Calculated properties

A Ga dopant on a Si site adjacent to an interstitial H atom (Ga_Si–Hᵢ) in α-quartz SiO₂ [No. 154] (most favourable atomic arrangement for each defect charge) was studied in HSEsol (remark: the pair may not be bound; not checked against measurements), where its relaxation volume (charge -2, Fermi level at the valence band top) equals 21.5 Å³, its relaxation volume (charge -2, Fermi level at the conduction band bottom) equals -11.8 Å³, its slope of the formation energy with tensile biaxial strain in the (001) plane (charge -2, Fermi level at the valence band top) equals -98 meV/%, its slope of the formation energy with tensile strain under uniaxial stress along [100] (charge -2, Fermi level at the valence band top, minimum over orientations) equals -58 meV/% and its slope of the formation energy with tensile strain under uniaxial stress along [100] (charge -2, Fermi level at the valence band top, maximum over orientations) equals -36 meV/%.
A Br atom (bonded to Si) of intact adsorbed SiBr4 on bare Rh(111) (coverage 1.01 per nm²) was studied in r2SCAN on r2SCAN+rVV10 geometries (remark: at best metastable, as a reacted form is lower; a charge-transfer final state, so the main line may lie higher), where its Bader charge of Br (with the core hole, counting its charge) equals -0.06 e and its adsorbate's gain of Bader electrons with the core hole (which overstates the charge transfer) equals 0.93.
An Y dopant on a Ti site (YTi) in rutile (TiO₂) (charge 0, spin 1/2, about C1 symmetry, nucleus: Y with 6 O at 2.15 to 2.20 Å, part of the defect, 3.52 Å from the atom with the most spin) was studied in PBEsol on HSE06 geometries, where its net spin on the atom (in its Voronoi cell) equals 0.000 electrons.
Within CCSD(T)//ωB97X-D3(BJ), gaseous ZnEt2(NH3) (name: amminediethylzinc) (remark: not checked against measurements; more diffuse functions might bind the anion more; the ion is at best metastable) is found to have an anion vertical detachment energy (the anion is in loosely held pieces) of 0.28 eV.
Within HISS, an extra carbon atom in an interstitial position near the Al₂O₃/SiC(0001) boundary (4H polytype) (0.5 Å into the amorphous Al2O3 from interface 2, the C face, (000-1), of 4H-SiC against Al2O3, bonded to 1 C + 3 Si at charge +2, bonded to 2 Al + 1 C + 1 Si at charge -4, Fermi level at the VBM of 4H-SiC, against graphite) (remark: one site in one model; includes a wider rearrangement of the stack; involves a charge that breaks a bond of the interface's own; not converged with the cell's size; not checked against measurements) is found to have a formation energy (charge -1) of 4.19 eV, a formation energy (charge -2) of 5.58 eV and a formation energy (charge -3) of 8.77 eV.
Within ωB97M-V/C-PCM//B3LYP-D4, the aqueous cleavage of the Si-Si bond of SiHF2-SiH3 (a cluster model of silicon) by NH2O⁻ (3 further explicit waters, etchant at 1 mol/L, associative path) (remark: this method missed its lab check; no saddle was found, so a constrained structure stands in for it) is found to have a Gibbs energy of the first transition state relative to the separated reactants (Si-O forms, 25 °C) of 30.0 kJ/mol.
Within transition-state theory on PBEsol with r2SCAN+rVV10's prefactor, isolated Au(ads) at step B (triangular microfacet) of Mg(0001) (remark: the same calculation in r2SCAN+rVV10 missed its lab check on barriers; the adatom is metastable, as it's lower once it enters or rearranges the surface; only a scale, as the barrier is under 3 kT) is found to have a rate per path of hopping on the terrace (25 °C) of 4.2e+11 s⁻¹, a rate per path of hopping on the terrace (100 °C) of 5.4e+11 s⁻¹, a rate per path of hopping on the terrace (250 °C) of 7.2e+11 s⁻¹ and a rate per path of hopping on the terrace (400 °C) of 8.5e+11 s⁻¹.
the gas-phase dissociative electron attachment e⁻ + ScEt2(NH2) → ScEt2 + NH2⁻ was studied in r2SCAN-D4//ωB97X-D3(BJ) (remark: not checked against measurements), where its thermochemical threshold energy at 0 K equals 3.81 eV.
An interstitial Al atom (Alᵢ) in Ga1 In1 O4 Zn1 [No. 160] (ordered structure, charge state +3, phonon-carrier scattering neglected, defect concentration 1×10²⁰ cm⁻³, directionally averaged) was studied in r2SCAN + T-matrix and Boltzmann transport (remark: this method missed its lab check on dopants that give free carriers; the defect's scattering is probably a little low; the real, disordered material conducts heat much less well; probably a little high, from the phonon mesh), where its reduction of the lattice thermal conductivity at 300 K equals 38 % and its added thermal resistivity at 300 K equals 25 m K/kW.
the gas-phase ligand-exchange reaction Si(CH₂CH₃)(CH₃)₃ + Zn(C₂H₅)₂ → Si(CH₂CH₃)₂(CH₃)₂ + Zn(C₂H₅)(CH₃) was studied in PBE0-D3(BJ)//ωB97X-D3(BJ) (remark: not checked against measurements), where its reaction enthalpy at 298 K equals -9.5 kJ/mol.
A Te dopant on a P site adjacent to a vacancy on the Ga sublattice (TeP–VGa) in Ga1 P1 (charge -1, spin 1/2, about Cs symmetry, nucleus: P with 3 Ga at 2.35 Å, with the most spin) was studied in DD-PBE0 on HSE06 geometries, where its net spin on the atom (in its Voronoi cell) equals 0.562 electrons.
Within r2SCAN ΔSCF on r2SCAN+rVV10 geometries, a surface F atom (bonded to Hf, and to Hf of the adsorbate; 2.1 Å below the adsorbate-free surface's top heavy atom; one of 2 alike) beside intact adsorbed HfCl4 on amorphous HfO2 with 6.7 F per nm² (coverage 0.84 per nm²) (remark: its lab check passed, but had no case like this; one small patch, and a learned potential made the glass; the surface is metastable, as it has a lower form; a bond of the surface opens) is found to have a core-level F 1s binding energy (from the vacuum level of the adsorbate-free surface, calibrated to one measured line) of 691.00 eV.
An O atom (bonded to 4 In at 2.18 to 2.38 Å) in amorphous In-Ga-O with In:Ga = 2:1 (defect-free, melt-quenched sample 4) was studied in DFT-r2SCAN (remark: such values missed their lab check; a learned potential made the glass), where its quadrupole coupling C_Q of ¹⁷O equals -3.04 MHz and its field-gradient asymmetry η equals 0.66.
zinc-blende AlN co-doped with 2.08% Si on the cation sublattice and 2.08% C on the anion sublattice (stress-free, Al₄₇SiCN₄₇ SQS supercell, one configuration) was studied in HSE06 on r2SCAN+rVV10 geometries (remark: this method missed its lab check), where its calculated band gap (counting any defect levels) equals 3.76 eV.
the reaction Al(C2H5)(Cp)* → Al(C2H5)* + (Cp)* on Al/Ru-terminated RuAl(110) was studied in harmonic transition-state theory on optB88-vdW//rev-vdW-DF2 (remark: the same calculation in rev-vdW-DF2 missed its lab check on barriers; an adsorbate's ring lies on the surface, and has nearly left its metal), where its log10 of the forward rate constant in s⁻¹ (200 °C) equals 11.8, its log10 of the forward rate constant in s⁻¹ (300 °C) equals 12.1 and its log10 of the forward rate constant in s⁻¹ (400 °C) equals 12.3.
Within scalar-relativistic LDA, the isolated neutral Hf–Tl diatomic system (lowest electronic state found, head-on collision, vs. center-of-mass energy) (remark: not checked against measurements) is found to have a distance of closest approach (at 300 eV) of 1.015 Å, a distance of closest approach (at 1000 eV) of 0.775 Å and a distance of closest approach (at 3000 eV) of 0.586 Å.
Within rev-vdW-DF2, SiH₂I₂(ads) → SiHI₂(ads) + H(ads) on Si-terminated tetragonal WSi₂(112), CH-precovered at 6.4 nm⁻² (simulation cell of 1.24 nm² in the surface plane) (remark: this method missed its lab check on clean surfaces' barriers; the surface itself rearranges; the layer rearranges into a higher form than its reference, and a lower one may exist; any barrier to entering the layer is left out; the saddle is mainly another motion than the bond's breaking) is found to have an energy of the transition state relative to the gas-phase reactant of 0.04 eV.
the gas-phase protolysis Ru(dmpd)2 + HI → Ru(dmpd)I + Hdmpd (Hdmpd: 2,4-dimethyl-1,3-pentadiene, dmpd: 2,4-dimethylpentadienyl) was studied in PBE0-D3(BJ)//ωB97X-D3(BJ) (remark: the same calculation in ωB97M-V missed its lab check on transition metals' reaction enthalpies), where its reaction enthalpy at 298 K equals 48.8 kJ/mol.
Within rev-vdW-DF2, the surface reaction Ni(CH₂CHCH₂)(ads) → Ni(CH₂CHCH)(ads) + H(ads) on Al/Ni-terminated NiAl(110) initially covered with Al(CH₃) at 6.4 per nm² (simulation cell of 0.94 nm² in the surface plane) (remark: this method puts whole depositions too far uphill; the layer rearranges into a higher form than its reference, and a lower one may exist; an adsorbed state may be short-lived) is found to have a reaction energy (each species adsorbed separately) of 0.82 eV.
An O atom (bonded to 2 Ga and 2 Zn; to 1 Ga and 2 Zn without the defect; 2.64 Å from the defect) at an O vacancy with one H 2.8 Å away (charge -1; as H on metal; the missing O was bonded to 3 Ga; the metals nearest to the vacant site are Ga at 1.5 Å, Ga at 1.6 Å, Ga at 2.5 Å, Zn at 3.3 Å and Zn at 3.7 Å) in amorphous Ga-Zn oxide (Ga:Zn = 1:2) was studied in DFT-r2SCAN (remark: not checked against measurements; a learned potential made the glass; metals trap two of the electrons, and in HSE06 such forms are almost never as stable as charge +1; without the cell's charged background, about 0.2 eV higher per unit of positive charge; with the core hole its sign may differ), where its initial-state O 1s binding-energy shift (relative to its element's mean in the defect-free film) equals 0.01 eV and its initial-state O 1s binding-energy shift (relative to the same atom without the defect) equals -0.09 eV.
ZnS [P63mc] (wurtzite structure, in tension along [2-1-10], other stresses relaxed) was studied in DFT-PBEsol, where its true tensile stress (at 15% tensile strain) equals 9.88 GPa, its true tensile stress (at 17.5% tensile strain) equals 10.6 GPa, its true tensile stress (at 20% tensile strain) equals 11.1 GPa, its true tensile stress (at 22.5% tensile strain) equals 11.4 GPa, its true tensile stress (at 25% tensile strain) equals 11.5 GPa and its true tensile stress (at 27.5% tensile strain) equals 11.4 GPa.
Ca impurity in Ta [No. 229] was studied in optB86b-vdW on r2SCAN geometries (remark: the same calculation in r2SCAN missed its lab check on differences between solutes; may not be converged with the cell's size; this route is in doubt), where its equilibrium activation energy of diffusion by vacancies, from its most stable site equals 3.12 eV.
Pt interstitial in a-Ru₅₀Ta₅₀ (largest interstitial voids as initial sites, relaxed, arithmetic mean over sites) was studied in DFT-r2SCAN (remark: a learned potential made the glass), where its Bader charge of Pt (at the easiest hop's saddle) equals -1.28 e, its Bader volume of Pt (at the easiest hop's saddle) equals 20.2 Å³, its magnetic moment of Pt (at the easiest hop's saddle) equals 0 μB and its distance from Pt to its nearest atom (at the easiest hop's saddle) equals 2.50 Å.
Within DFT-PBEsol, a single quintuple layer of GaInTe₃ in the α-In₂Se₃ type with Te-Ga-Te-In-Te atomic sheets from the bottom (also polar but AbBaC-stacked, relaxed at its own lattice parameter, the polar form meaning the one with its fourfold metal underneath) (remark: not checked against measurements; the gap closes away from the polar form, so it's sensitive to the k-mesh) is found to have an energy relative to the polar form of 14.71 meV per 5-atom cell.
A Hf dopant on a W site (HfW) in C1 W2 [No. 162] was studied in PBEsol on r2SCAN geometries (remark: not checked against measurements), where its solution energy (against bulk Hf and bulk W) equals -1.37 eV.
Within HSE06 (relaxed in HSE06) + transition-state theory with r2SCAN prefactors, H interstitial in amorphous In-Si-Zn-O (In:Si:Zn = 3:1:2) (145-atom supercell, sample 5) (remark: a learned potential made the glass; the activation energy is too high, to judge by measurements on In-Ga-Zn oxides; the highest saddle's energy is only estimated) is found to have a log10 of the defect's diffusivity in cm²/s (at 100 °C, Fermi level at the conduction band minimum, with trapping at charge -1) of -17.1, a log10 of the defect's diffusivity in cm²/s (at 200 °C, Fermi level at the conduction band minimum, with trapping at charge -1) of -13.8, a log10 of the defect's diffusivity in cm²/s (at 300 °C, Fermi level at the conduction band minimum, with trapping at charge -1) of -11.6 and a log10 of the defect's diffusivity in cm²/s (at 400 °C, Fermi level at the conduction band minimum, with trapping at charge -1) of -10.1.
Within HISS, a N dopant on an O site adjacent to a vacancy on the O sublattice (NO–VO) in beta-Ga₂O₃ (on O bonded to 4 Ga at 2.01 Å on average and O bonded to 4 Ga at 2.01 Å on average, magnetization 1 μB per cell at charge +2 and 0 μB per cell at charge +1, not the lowest-energy form at charge +2) (remark: such values missed their lab check) is found to have a relaxation energy (charge +2, from the geometry of charge +1) of 1.61 eV, a Huang Rhys factor (charge +2, from the geometry of charge +1) of 46, an effective phonon energy (charge +2, along the +2/+1 configuration coordinate) of 31 meV, a relaxation energy (charge +1, from the geometry of charge +2) of 1.74 eV, a Huang Rhys factor (charge +1, from the geometry of charge +2) of 39 and an effective phonon energy (charge +1, along the +2/+1 configuration coordinate) of 40 meV.
2H-MoTe2 (P63/mmc) with V on 12.5% of the Mo sites (1.6×10²¹ cm⁻³) (bulk layered crystal, periodic array of neutral dopants, at the undoped r2SCAN+rVV10 lattice, no spin-orbit coupling) was studied in LAK on r2SCAN+rVV10 geometries (remark: not checked against measurements; its carriers are neither clearly free nor bound), where its calculated gap between the doped cell's filled and empty bands (at the sampled k-points) equals 0.033 eV.
Within r2SCAN on HSE06 geometries, an Ag dopant on a Ga site (AgGa) in Ga1 N1 (charge -1, spin 1/2, about C3v symmetry, nucleus: Ag with 4 N at 2.14 to 2.20 Å, part of the defect, 2.14 Å from the atom with the most spin) is found to have a net spin on the atom (in its Voronoi cell) of 0.302 electrons.
InGaZnO4 (R3m) with I on 2.78% of the O sites (1.4×10²¹ cm⁻³) (crystal with Ga and Zn in separate layers, periodic array of neutral dopants, site beside 1 Ga and 3 Zn, at the undoped r2SCAN lattice, no spin-orbit coupling) was studied in LAK on r2SCAN geometries (remark: not checked against measurements), where its dopant scattering potential for electrons (rms matrix element times cell volume, between states 0.73 Å⁻¹ apart and 1.51 eV from the band edge) equals 37 eV Å³.
An In atom (bonded to 6 O at 2.12 to 2.47 Å) in amorphous In-Zn oxide (In:Zn = 2:1) (defect-free, quenched sample 8) was studied in DFT-r2SCAN (remark: such values missed their lab check, which had only other elements; a learned potential made the glass), where its quadrupole coupling C_Q of ¹¹⁵In equals 282 MHz and its field-gradient asymmetry η equals 0.55.
the reaction Mo(CH2CHCH2)Cp(CO)2* → Mo(CH2CCH2)Cp(CO)2* + H* on Mo(321) precovered with 10.8 H per nm² (simulation cell of 1.67 nm² in the surface plane) was studied in rev-vdW-DF2 (remark: the barrier may be too low, as DFT didn't follow the whole path), where its C-H distance in the transition state (breaking bond) equals 1.50 Å, its magnitude of the transition state's imaginary frequency (rigid slab) equals 565 cm-1, its net Bader charge on the adsorbate in the transition state equals -2.60 e and its zero-point correction to the forward barrier equals -0.06 eV.